DFT results

| Compound | Space group | Case | Theory | Remark | Result |
|---|---|---|---|---|---|
| tetragonal MgCd2Hg2S5 | I-4m2 | - | PBEsol | without LO-TO splitting | highest Γ-point phonon frequency 346 1/cm |
| rhombohedral Zr2ZnN | R-3m | Ti_Zr, on 1 of 14 sublattice sites | HSE06 | - | energy of substitution 0.04 eV |
| alpha-SnS | Pnma | As_S, on 1 of 16 sublattice sites | PET-MAD-S 1.6 (machine-learned potential) | - | energy of substitution 1.38 eV |
| orthorhombic MnRh6Al5 | Cmmm | (010) slab, thickness t = 18.9 Å | HSE12s | doubtful: it includes the strain energy of another functional's geometry | surface energy per unit area 2.31 J/m^2 |
| trigonal In2GaAs2Sb | P-3m1 | (10-10) slab, thickness t = 6.8 Å | HSE06 | - | calculated energy gap 0.00 eV |
| rhombohedral RbNbCl6 | R-3m | (11-20) slab, thickness t = 19.2 Å | r2SCAN | - | surface energy per unit area 0.05 J/m^2 |
| NbOBr2 | - | 2D sheet | mTASK | - | calculated widest band gap in the vicinity of the Fermi level 1.598 eV; calculated energy separation between the highest filled and lowest empty states 1.598 eV |
| rhombohedral Zn4SSe2Te | R3m | (11-20) slab, thickness t = 8.0 Å | HSE06 | - | mean nearest-neighbour (NN) spacing 2.397 Å; film thickness measured between the outermost atomic centers 7.100 Å; minimum atomic pair distance r_min 2.272 Å |
| hexagonal CaAuSb | P63mc | (11-20) slab, thickness t = 4.6 Å | r2SCAN | doubtful | electron affinity 3.34 eV |
| CsNa2Bi | Fm-3m | (110) surface, 8.6 Å film | HSE06 | - | electron affinity 2.85 eV |
| trigonal SrFe2O6 | P-31m | - | HSE06 | not the ground state; doubtful | calculated energy gap 2.35 eV |
| rhombohedral SrMg2Pt | R3m | - | optB88-vdW | - | density of states N(E) averaged over approximately EF ± 0.2 eV 0.528 states/eV per atom; average vF 6.122 10⁵ m/s |